Q: What does PBEsol+D3(BJ) give for ordered Ga0.25Al0.75As0.25Sb0.75 [Amm2] (at 4 GPa) (remark: doubtful: the gap is so narrow that the bands may be crossed or inverted)?
A: The theoretical direct gap Eg,dir is 0.088 eV.

Q: What does r2SCAN give for InAl5As6 [P3m1] (remark: doubtful)?
A: The c-axis κ_lat at 300 K is 14.50 W/(m·K).

Q: What does PET-MAD-S 1.6 (machine-learned potential) give for TlAgSiSe4 [I-4]?
A: The B0 is 32 GPa.

Q: What does PBEsol give for ordered Cs0.5Rb0.5ScO2 [P-6m2]?
A: The E_form is -2.71 eV per atom.

Task: estimate the MACE-MPA-0 (machine-learned potential) result for Sn2Sc2O7 [C2/m].
Answer: Debye temperature from elastic constants 386.4 K

Experimentally, unstrained MgTe (β, wurtzite, P63mc) has a band gap of 3.49 eV (direct).
Task: estimate the PBEsol result for wurtzite magnesium telluride [P63mc] (+3% shear strain between [11-20] and [0001]).
Answer: theoretical direct gap Eg,dir 2.329 eV

Task: estimate the r2SCAN+D3(BJ)+SOC result for Al2Mo3Nb3 [Pmm2].
Answer: average volume per atom 16.0 A^3/atom

In experiments on GeSe (Pnma), the formation enthalpy is -50.3 kJ/mol (298.15 K, fluorine combustion calorimetry).
Q: What does rVV10 give for alpha-GeSe [Pnma]?
A: The E_form is -0.26 eV per atom.